Calculated properties

Crystal, Space group, System, Theory, Remark, Result
bare (0001) face of ruthenium, -, "reaction [C6H15O3Si]* + Ru(dmbd)(CO)3 → [C6H15O3Si]Ru(dmbd)(CO)2* + CO (Ru(dmbd)(CO)3 = tricarbonyl(2,3-dimethylbutadiene)ruthenium) at a full inhibitor layer of trimethoxy(propyl)silane (bound by Si(nPr)(OMe)3 → SiC6H15O3* + ½ H2; 1.9 per nm²), 1.57 nm² cell, gas at 10 Pa", transition-state theory on r2SCAN+rVV10, not checked against measurements; with estimated vibrations, log10 of the attempt frequency for reaction from the adsorbed state in s⁻¹ at 250 °C 11.7; log10(k/s⁻¹) from the adsorbed state at 250 °C -5.0
S substituting for Mo at the coincidence interface of tetragonal MoSi2(110) with N-terminated wurtzite AlN(000-1), -, "one solute atom per 0.71 nm², matched at 4:9 surface cells, rotated by 0.1°, AlN strained by -2.8% and -3.1%", DFT-r2SCAN, "not checked against measurements; an idealized interface, with no sites tried inside the AlN; the conductor would break within itself first; the fracture surfaces are metastable", "E_seg^FS, substitutional solute from bulk MoSi2 to the MoSi2 fracture surface (negative = bound) -8.02 eV"
acetic acid attack in water that cleaves the Si–O bond of a Si(OH)F2-OSiH3 cluster used to model SiO2, -, "3 further explicit waters, etchant at 1 mol/L, associative path", PBE0-D3(BJ)/SMD//B3LYP-D4, "this method missed its lab check; in ωB97M-V/SMD it lies below a neighboring minimum, so is no barrier from that side", free energy of the Si–O bond-forming transition state TS1 relative to the isolated reactants at 25 °C 37.7 kJ mol⁻¹
bixbyite In2O3, Ia-3, "Si on In's site, S6-symmetric In site, charge +1", DFT-HSE06, -, d(Si–O) for the 6 closest O atoms 1.86 angstrom; k_stretch(Si–O) for the 6 nearest O atoms 0.9 eV/Å²
Hf0.5Zr0.5O2:Lu (6.25 cat%) in the monoclinic P21/c phase with compensating V_O on 1.56% of sites, -, "stress-free, one quasi-random Hf15Zr15Lu2O63 cell", r2SCAN+rVV10, -, average AIM (Bader) charge of Lu 2.20 e; average AIM (Bader) charge of Hf 2.72 e; average AIM (Bader) charge of Zr 2.68 e; average AIM (Bader) charge of O -1.36 e
titanium aluminide (TiAl), P4/mmm, "free-standing (001) nanofilm (thickness 3.05 nm), indices of the four-atom cell, 15 atomic layers, both faces Al-terminated", RPBE on rescaled r2SCAN geometries, not checked against measurements, "energy ΔE above the bulk crystal at T = 0 K with Al metal as the reservoir for atoms in excess of stoichiometry 0.079 eV per atom; excess energy normalised by nominal surface area (T = 0 K, extra atoms referred to aluminum metal) 1.17 J m⁻²"
Cl-doped Ir(111)/bilayer graphene coincidence interface, -, "one solute atom per 0.83 nm², matched at 13:16 surface cells, rotated by 13.9°, graphene strained by -0.5% and -0.5%", RPBE+D4, "the same calculation in r2SCAN missed its lab check; an idealized interface, with no sites tried inside the graphene", Rice-Wang cohesion enhancement per segregant atom on the graphene fracture face (negative values indicate embrittlement) 0.49 eV
amorphous SiO2 on (001) β-Ga2O3, -, Ga atom (bonded to 4 O at 1.80 to 1.92 Å; 1.0 Å into the β-Ga2O3 from the interface) in a stack, PBEsol ΔSCF on HSE06 geometries, atoms' shifts narrowly missed their lab check; one small model of the interface, Ga 2p core-electron binding energy (CEBE) minus its mean inside the β-Ga2O3 0.32 eV; initial-state part of the Ga 2p shift (relative to the mean line inside the β-Ga2O3) 0.14 eV; final-state (screening) part of the Ga 2p shift (relative to the mean line inside the β-Ga2O3) 0.18 eV
reaction Ni(tmeda)Cl* → NiCl* + tmeda* on Al/Ni-terminated NiAl(110), -, tmeda: tetramethylethylenediamine, harmonic transition-state theory on rev-vdW-DF2, this method missed its lab check on barriers, decadic logarithm of the forward rate coefficient in s⁻¹ at 200 °C 7.2; decadic logarithm of the forward rate coefficient in s⁻¹ at 300 °C 8.3; decadic logarithm of the forward rate coefficient in s⁻¹ at 400 °C 9.1; log10 of the backward rate constant in site⁻¹ s⁻¹ at 300 °C and unit coverages 10.1
α-cristobalite SiO2(101) with 4.9 single silanols per nm², -, "reaction O-InMe2* + NH3 → O-InMe(NH2)* + CH4 (co-reactant's ligand exchange; following O-H* + InMe3 → O-InMe2* + CH4; the grafted In is bonded to one O and one OH of the surface), 1.63 nm² cell", HSE06-D3(BJ)//r2SCAN+rVV10, not checked against measurements, "adsorption energy of the reactant before it reacts (negative values mean binding) -0.88 eV; energy change on going from the separated reactants to the separated products -0.60 eV; best-site reaction energy including product desorption, from separated reactants to separated products (best of the sites found) -0.64 eV; energy of reaction from isolated reactants to adsorbed products, before any product desorbs -0.77 eV; energy of desorption of the gaseous product 0.17 eV"
Al(CH3)2ClI* + ScI2* → Al(CH3)ClI* + Sc(CH3)I2* step on the (111) surface of Al3Sc with mixed Al/Sc termination, -, -, rev-vdW-DF2, "this method missed its lab check; close to its periodic image, so may depend on the cell's size; the barrier may be too low, as DFT didn't follow the whole path; a lower minimum lies just before the saddle; only an estimate, as no saddle converged", activation energy Ea (reference: reactants adsorbed separately) 1.11 eV
yttrium dodecaboride (YB12), Fm-3m, r2SCAN structure, HSE06 + Boltzmann transport with a constant relaxation time, the same calculation in r2SCAN missed its lab check on Hall coefficients for a constant mean free path, "295 K ordinary Hall coeff. (low field, − for electrons, + for holes) -4.56 ×10⁻¹⁰ m³/C"
CH3CCH3* dissociation to CH3CCH2* + H* at the (110) surface of tungsten, -, -, harmonic transition-state theory on rev-vdW-DF2, this method missed its lab check on barriers, decadic logarithm of the forward rate coefficient in s⁻¹ at 200 °C 13.0; decadic logarithm of the forward rate coefficient in s⁻¹ at 300 °C 13.1; decadic logarithm of the forward rate coefficient in s⁻¹ at 400 °C 13.1; log10 of the backward rate constant in site⁻¹ s⁻¹ at 300 °C and unit coverages 2.1
isolated slab of 6 cation layers cleaved from bulk rutile TiO2 (P42/mnm) along the (101) plane, -, "2×1 cell, with 2 × (O replaced by NH) on each face per 50 Å² cell", r2SCAN+rVV10, not checked against measurements; these methods wrongly put other TiO2 phases below rutile, energy relative to the bulk rutile (P42/mnm) phase and free NH3 and H2O at 0 K 461.9 meV per cation
Hf0.5Zr0.5O2:Tb (12.5 cat%) in the monoclinic P21/c phase with compensating V_O on 3.12% of sites, -, "stress-free, one quasi-random Hf14Zr14Tb4O62 cell", DFT-r2SCAN, not checked against measurements, shortest pseudocubic lattice parameter 5.182 angstrom; median of the three pseudocubic lattice parameters 5.231 angstrom; long-axis lattice parameter of the pseudocubic cell 5.340 angstrom
InGaZnO4, P2/m, "Se on O's site, with its cations ordered, in its lowest form at each charge", DFT-HSE06, not checked against measurements, "change in defect formation energy at -1.5% volumetric strain under hydrostatic deformation, charge state 0 309 meV; change in defect formation energy at +1.5% volumetric strain under hydrostatic deformation, charge state 0 -298 meV; strain-induced shift in formation energy under -2% in-plane biaxial strain on (001), charge state q = 0 16 meV; strain-induced shift in formation energy under +2% in-plane biaxial strain on (001), charge state q = 0 -22 meV; change in defect formation energy at -1% strain under uniaxial stress along [100], charge state 0 6 meV; change in defect formation energy at +1% strain under uniaxial stress along [100], charge state 0 -8 meV"
gaseous CF3CHFCHF2⁻, -, "doublet, much stretched, anion of: 1,1,1,2,3,3-hexafluoropropane", ωB97X-D3(BJ), -, lowest Hirshfeld (stockholder) charge at any one fluorine centre -0.51 e; max. Hirshfeld charge on one F atom -0.10 e; minimum Hirshfeld spin population on any F atom 0.00; max. Hirshfeld spin on any one F atom 0.25
gas-phase dissociation GaH2(OtBu)⁺ → GaH2⁺ + OtBu, -, -, ωB97M-V//ωB97X-D3(BJ), not checked against measurements, ΔE_diss(0 K) 2.04 eV
gaseous IrCl2Br2⁻, -, "triplet, anion of: dibromodichloroiridium", ωB97X-D3(BJ), -, Hirshfeld atomic charge of Ir 0.15 e; q_Hirshfeld per Cl atom -0.29 e; q_Hirshfeld per Br atom -0.28 e; Hirshfeld spin density on Ir 1.51; unpaired spin population on each chlorine from Hirshfeld analysis 0.12; unpaired spin population on each bromine from Hirshfeld analysis 0.13
"a single Rh adatom on θ-TaN(0001), with a full layer of NH in the places of the next N", -, unreacted with the surface, r2SCAN+rVV10, this method missed its lab check; the program warned about an electronic state; the slab's magnetism may be an artefact; an idealized termination, energy released on adsorbing a free atom from vacuum (positive if exothermic) 1.82 eV
HCOOH* → HCO* + OH* on Mo(110) precovered with 8.9 Cl atoms/nm², -, 1.12 nm² cell, r2SCAN+rVV10//rev-vdW-DF2, "the same calculation in rev-vdW-DF2 missed its lab check on clean surfaces' barriers; the layer rearranges into a higher form than its reference, and a lower one may exist; it binds differently on the clean surface", ΔETS relative to the clean surface (gas-phase reference for both) 2.08 eV
amorphous In-Ga oxide (In:Ga = 2:1), -, "O atom (bonded to 4 In; 3.13 Å from the defect) at an O vacancy holding two H (charge +2; as one H on metal and a hydroxyl; the missing O was bonded to 4 In; nearest metals In at 2.1 Å, In at 2.2 Å, In at 2.3 Å, In at 2.6 Å and In at 3.6 Å)", LAK on r2SCAN geometries, such values missed their lab check; a learned potential made the glass, oxygen-17 quadrupolar coupling C_Q 2.34 MHz
bare m-HfO2(-111) surface, -, "ordered monolayer of the amine C6H7N (R-NH2 → RNH2*, R = phenyl), 2.29 molecules per nm², 1 per cell", rev-vdW-DF2, not checked against measurements, grafting energy per molecule from the vapour onto the ungrafted surface (favourable when negative) -1.63 eV; grafting energy per unit area from the vapour onto the ungrafted surface (negative = favourable) -3.7 eV/nm²
beta-gallium oxide, C2/m, "C_{O}–F_{O} center, charge 0, spin 1/2, on the O site with 3 Ga at a mean 1.91 Å and the O site with 3 Ga at a mean 1.87 Å, about C1 symmetry, nucleus: Ga with 1 C at 1.88 Å and 3 O at 1.92 to 1.99 Å, 1.88 Å from the atom with the most spin", PBEsol on HSE06 geometries, this charge is never the stable one, ⁶⁹Ga quadrupolar coupling constant CQ -68.2 MHz; net spin within the atom's Voronoi cell 0.011 electrons
zinc-blende silicon carbide, -, Li_{C} center, r2SCAN with HSE06 band edges, -, E(2+/+) - E_VBM 1.63 eV; E_CBM - E(2+/+) 0.59 eV
corundum (alumina), -, "O_{i} center, net spin 1 μB at charge +1 and 0 μB at charge 0", DFT-HSE06, -, configuration coordinate displacement ΔQ for the +1/0 transition 3.89 amu^½ Å; maximum ionic displacement between the +1 and 0 charge states 0.54 angstrom
the gas-phase ion-pair formation e⁻ + CH2BrI → CH2I⁺ + Br⁻ + e⁻, -, -, B2GP-PLYP-D3(BJ)//ωB97X-D3(BJ), not checked against measurements, thermodynamic threshold (T = 0 K) 7.75 eV
a (001) superlattice of anatase TiO2 and SnO2, -, "2 and 2 cation planes in turn, stress-free, space group Pmma, the ideal anatase cell's axes a ≤ b", DFT-PBEsol, the same calculation in PBEsol on the r2SCAN+rVV10 structure missed its lab check, aa component of the electronic dielectric tensor 5.61; ε∞ along b 5.13; high-frequency dielectric constant along c 5.10
indium phosphide (InP), -, "Ga_{P} center, charge -2", DFT-r2SCAN, "such values missed their lab check, which had only other elements; one k-point can split like atoms by about 0.3 eV", "initial-state In 3d core-level shift (CLS) in binding energy vs. pristine bulk, mean over 4 atoms 2.5 Å from the defect centre -1.20 eV; initial-state P 2p core-level shift (CLS) in binding energy vs. pristine bulk, mean over 11 atoms 4.2 Å from the defect centre -0.56 eV"
β-silicon nitride, -, "O_{N} center, charge -2, spin 1/2, on the N site with 3 Si at a mean 1.74 Å, about C1 symmetry, nucleus: Si with 4 N at 1.73 to 1.74 Å, 3.1 Å from the atom with the most spin", r2SCAN on HSE06 geometries, this charge is never the stable one; the isotropic part lacks core polarization, Fermi-contact hyperfine coupling a for silicon-29 -63.0 MHz; silicon-29 dipolar hyperfine coupling constant (A∥ − A_iso)/2 -3.16 MHz
bond scission in a free Cd(OH)2 molecule to form Cd(OH) and OH, -, -, B2GP-PLYP-D3(BJ)//ωB97X-D3(BJ), not checked against measurements, bond dissociation energy (BDE) at 0 K 3.46 eV
"Ga(OH)2(H2O)–NHGa(OH)2(H2O) + H2O (aqueous Ga–N cleavage assisted by NH3, GaN cluster model)", -, "3 further explicit waters, etchant at 1 mol/L, hydrolysis", r2SCAN-D4/SMD//B3LYP-D4, "this method missed its lab check; the change with temperature is unreliable; the metal has fewer neighbors than in many solids, so may react far more easily than its film; the metal may hold too few waters; ωB97M-V's barriers on metals are below measured ones; forms with a further bridge, which can be much lower, were left out", log10(k_Eyring/s⁻¹) per bond at 80 °C with 1 mol/L etchant 4.1